{"formula": "InBNSb", "sg": "P3m1", "case": "Si-on-N substitution, 25% Si-doped, at a (0001) biaxial strain of -1.2% (ordered structure's axes)", "xc": "r2SCAN+D3(BJ)", "electronic DOS in a window of about ±0.4 eV centered on the Fermi energy [states/eV per atom]": 0.150}
{"formula": "Ga₃PAsSb", "sg": "P3m1", "case": "neutral As vacancy defect, supercell size: 24 atoms", "xc": "revPBE", "electronic DOS in a window of about ±0.4 eV centered on the Fermi energy [states/eV per atom]": 0.213}
{"formula": "strontium copper oxide (Sr₂CuO₃)", "sg": "Immm", "xc": "r²SCAN", "electronic DOS in a window of about ±0.4 eV centered on the Fermi energy [states/eV per atom]": 0.118}
{"formula": "intermetallic MoAl₅", "sg": "R3̄c", "case": "Ga-on-Al substitution (next to 9 Al and 3 Mo), 3.33% Ga-doped", "xc": "AM05", "electronic DOS in a window of about ±0.4 eV centered on the Fermi energy [states/eV per atom]": 0.246}
{"formula": "niobium molybdenum rhenium sulfide (Nb₂MoReS₈)", "sg": "Pmm2", "xc": "r2SCAN+D3(BJ)", "remark": "doubtful", "electronic DOS in a window of about ±0.4 eV centered on the Fermi energy [states/eV per atom]": 0.228}
{"formula": "ordered Hf₀.₅Ti₀.₅N", "sg": "P2/m", "case": "neutral Ti vacancy defect (site 2 of 2), supercell size: 24 atoms", "xc": "r2SCAN+rVV10", "electronic DOS in a window of about ±0.4 eV centered on the Fermi energy [states/eV per atom]": 0.305}
{"formula": "intermetallic VIr₃", "sg": "I4/mmm", "case": "neutral antisite vanadium on the Ir sublattice (site 1 of 2), supercell size: 32 atoms", "xc": "GGA-PBE", "electronic DOS in a window of about ±0.4 eV centered on the Fermi energy [states/eV per atom]": 0.814}
{"formula": "intermetallic CoCuAl₄", "sg": "I422", "xc": "GGA-PBEsol", "electronic DOS in a window of about ±0.4 eV centered on the Fermi energy [states/eV per atom]": 0.493}
{"formula": "ordered W₀.₅Mo₀.₅Te₂", "sg": "P2₁/m", "case": "Sb-on-Te substitution (site 1 of 4), 12.5% Sb-doped", "xc": "r2SCAN+rVV10", "electronic DOS in a window of about ±0.4 eV centered on the Fermi energy [states/eV per atom]": 0.297}
{"formula": "titanium tantalum molybdenum silicide (TiTaMo₂Si₈)", "sg": "C222", "case": "neutral Mo vacancy defect, supercell size: 24 atoms", "xc": "WC", "electronic DOS in a window of about ±0.4 eV centered on the Fermi energy [states/eV per atom]": 0.334}
{"formula": "intermetallic Au₅CuSn₆", "sg": "P3̄m1", "xc": "GGA-PBEsol", "electronic DOS in a window of about ±0.4 eV centered on the Fermi energy [states/eV per atom]": 0.333, "Hill-averaged shear modulus GH [GPa]": 25.28, "E_Hill [GPa]": 69.38, "C11 [GPa]": 112.1, "C12 [GPa]": 83.62, "C13 [GPa]": 65.52}
{"formula": "niobium molybdenum selenide (NbMoSe₄)", "sg": "P6̄m2", "xc": "LDA", "electronic DOS in a window of about ±0.4 eV centered on the Fermi energy [states/eV per atom]": 0.404}